When Al_{Ga} in GaSiTe4 (I-4) (1 out of 8) is calculated with HSE06 hybrid DFT, the DOS near EF (about ±0.4 eV) is 0.555 states/eV per atom. We ran r2SCAN meta-GGA on Pd_{Rh} in InRh2La5 (Fmmm) (1 out of 8) and found that its DOS near EF (about ±0.4 eV) is 0.994 states/eV per atom. When Au_{Rh}⁰ (site 1 of 2) in AuRh2La5 (Fmmm) (32 atoms per supercell) is calculated with HISS, the DOS near EF (about ±0.4 eV) is 0.875 states/eV per atom. We ran HSE06 hybrid DFT on Ga substituting for Zn in SrZn2 (P6/mmm) (1 in 24) and found that its DOS near EF (about ±0.4 eV) is 0.595 states/eV per atom. We ran HSE06 hybrid DFT on NbW2TiO8 (Cmm2) and found that its DOS near EF (about ±0.4 eV) is 0.246 states/eV per atom. When Pd_{Ru} (site 3 of 4) in Ru3NbTi2 (P4/mmm) (4.17% Pd substitution) is calculated with r2SCAN+rVV10 (remark: doubtful: the cells may differ in a second way, such as a distortion that only some of them made, so their differences needn't come from the stated change), the DOS near EF (about ±0.4 eV) is 0.598 states/eV per atom. When V_{S}⁰ (3-fold site) in In5S8 (I-4m2) (26 atoms per supercell) is calculated with r2SCAN+D3(BJ)-ATM+SOC, the DOS near EF (about ±0.4 eV) is 0.022 states/eV per atom. We ran r2SCAN+D3(BJ)-ATM on a neutral Nb vacancy (site 2 of 3) in Zr2Nb5C3 (R-3m) (40-atom cell) and found that its DOS near EF (about ±0.4 eV) is 0.679 states/eV per atom. When Te_{P}⁰ in CoPTe (Pmn21) (24 atoms per supercell) is calculated with HSE06 hybrid DFT, the DOS near EF (about ±0.4 eV) is 0.319 states/eV per atom. We ran r2SCAN+rVV10 on Co_{Pt} in PtNb2Si2 (C2/m) (1 out of 6) and found that its DOS near EF (about ±0.4 eV) is 0.398 states/eV per atom. We ran HLE17 on monoclinic tungsten diphosphide and found that its DOS near EF (about ±0.4 eV) is 0.341 states/eV per atom. When O_{N} (next to 3 Ca, 2 Hf and 1 Ta) in TaHfCa2N4 (P2/m) (1 out of 16) is calculated with HSE06 hybrid DFT, the DOS near EF (about ±0.4 eV) is 0.183 states/eV per atom. We ran MGGAC on Mg_{Ti} in L12 titanium trialuminide (Pm-3m) (1 out of 8) and found that its DOS near EF (about ±0.4 eV) is 0.487 states/eV per atom. When SnIrZr (P-62c) is calculated with DFT (PBEsol), the DOS near EF (about ±0.4 eV) is 0.375 states/eV per atom. When Al_{Pt} in PtCaGe (Imm2) (1 out of 8) is calculated with r2SCAN meta-GGA, the DOS near EF (about ±0.4 eV) is 0.282 states/eV per atom. When W_{Sc} in GaPtSc (P-62m) (11.1% W substitution) is calculated with r2SCAN meta-GGA, the DOS near EF (about ±0.4 eV) is 0.503 states/eV per atom. We ran DFT (PBEsol) on BiCu4Mg (F-43m) (remark: doubtful) and found that its DOS near EF (about ±0.4 eV) is 0.336 states/eV per atom. We ran r2SCAN meta-GGA on Sc_{In}⁰ in In3Sc10Te3 (P-62m) (32 atoms per supercell) and found that its DOS near EF (about ±0.4 eV) is 0.871 states/eV per atom. We ran r2SCAN meta-GGA on V_{Ga}⁰ in GaAuSc (P63/mmc) (36 atoms per supercell) and found that its DOS near EF (about ±0.4 eV) is 0.490 states/eV per atom. When Cd_{Ag} in Ag2Pd9Pt (P4/mmm) (1 out of 4) is calculated with DFT (PBEsol), the DOS near EF (about ±0.4 eV) is 1.289 states/eV per atom. We ran DFT (PBEsol) on Sb_{Co} in χ-Co3W (1 out of 18) and found that its DOS near EF (about ±0.4 eV) is 0.920 states/eV per atom, its M_tot per cell is 0.000 Bohr magnetons and its maximum local spin moment is 0.000 Bohr magnetons. We ran optB88-vdW on Na_{Hf} (site 2 of 2) in WZr2Hf2C5 (R3m) (1 out of 6) and found that its DOS near EF (about ±0.4 eV) is 0.346 states/eV per atom. We ran HISS on Pd_{Zr}⁰ in PdPtZrMg (F-43m) (32 atoms per supercell) and found that its DOS near EF (about ±0.4 eV) is 0.445 states/eV per atom. When MoPt4 (I4/mmm) is calculated with HISS, the DOS near EF (about ±0.4 eV) is 0.634 states/eV per atom. We ran r2SCAN meta-GGA on Ge_{Ti}⁰ (14-fold site) in Ti5Ge3 (Fmmm) (32 atoms per supercell) and found that its DOS near EF (about ±0.4 eV) is 0.859 states/eV per atom. We ran HSE06 hybrid DFT on Si_{Ga} in GaHf2C (R3m) (1 out of 7) and found that its DOS near EF (about ±0.4 eV) is 0.263 states/eV per atom. We ran DFT (PBEsol) on Ni substituting for W in δ-WN (P-6m2) (1 in 18) and found that its DOS near EF (about ±0.4 eV) is 0.435 states/eV per atom. When Ti substituting for Zr in Zr2Ta2WC5 (C2/m) (1 in 6) is calculated with r2SCAN+D3(BJ), the DOS near EF (about ±0.4 eV) is 0.271 states/eV per atom. We ran r2SCAN meta-GGA on Sb_{Te} (4-fold site) in VCr4Te8 (P-3m1) (1 out of 16) and found that its DOS near EF (about ±0.4 eV) is 0.425 states/eV per atom, its spin polarization P close to the Fermi level is 50.82 %, its M_tot per cell is 26.13 Bohr magnetons and its maximum local spin moment is 3.208 Bohr magnetons. We ran HSE06 hybrid DFT on Al8Mo2W (C2/m) and found that its DOS near EF (about ±0.4 eV) is 0.093 states/eV per atom. When Si_{Ge} (next to 5 Ge, 2 Mo and 3 Ti) in Mo2TiGe6 (C222) (1 out of 24) is calculated with DFT-LDA, the DOS near EF (about ±0.4 eV) is 0.400 states/eV per atom. When AlNb2HfC2 (P63/mmc) is calculated with HSE12s, the DOS near EF (about ±0.4 eV) is 0.259 states/eV per atom.